CdCl2 (space group C2/m, no. 12) | r2SCAN+D4 | density-of-states mass of the electrons 0.42 mₑ | electrons' least distance to the next band, among the states near their edge 1.65 eV | electron mass in the lightest direction 0.37 mₑ | electron mass in the heaviest direction 0.53 mₑ | electrons' distance to the next band at their edge 1.83 eV | density-of-states mass of the holes 17.36 mₑ
Be3Ga7AlI16 (space group P1, no. 1) | r2SCAN+rVV10 | density-of-states mass of the electrons 0.76 mₑ | electron mass in the lightest direction 0.41 mₑ | electron mass in the heaviest direction 1.29 mₑ | electrons' distance to the next band at their edge 0.06 eV | density-of-states mass of the holes 1.66 mₑ | hole mass in the lightest direction 0.80 mₑ
Li2PbF6 (space group P-31m, no. 162) | r2SCAN+rVV10 | density-of-states mass of the electrons 0.95 mₑ | electron mass in the lightest direction 0.96 mₑ | electron mass in the heaviest direction 1.03 mₑ | electrons' distance to the next band at their edge 5.00 eV | density-of-states mass of the holes 21.79 mₑ | hole mass in the lightest direction 3.44 mₑ
TlAlF6 (space group P42/m, no. 84) | r2SCAN+rVV10 | density-of-states mass of the electrons 0.47 mₑ | electron mass in the lightest direction 0.44 mₑ | electron mass in the heaviest direction 0.51 mₑ | electrons' distance to the next band at their edge 1.86 eV | density-of-states mass of the holes 6.36 mₑ | hole mass in the lightest direction 1.37 mₑ